orthorhombic GdAl (Pbcm), (121) slab by r2SCAN → surface energy 1.22 J/m²
monoclinic Ni8OSe15 (Cm) by r2SCAN → volume 18.2 Å³ per atom